| formula | system | functional | remark | zinc-67 quadrupolar coupling C_Q [MHz] | ηQ |
|---|---|---|---|---|---|
| low-density non-crystalline InGaZnO₄ (mass density 4.75 g/cm³) | Zn atom (bonded to 4 O; 3.60 Å from the defect) at an O vacancy (charge +2; the missing O was bonded to 1 In and 2 Ga; nearest metals Ga at 1.9 Å, Ga at 2.0 Å, In at 2.4 Å, Ga at 3.3 Å and Ga at 3.5 Å) | DFT (r2SCAN) | such values missed their lab check; a learned potential made the glass; the sign means little, as η is near 1 | -26.2 | 0.95 |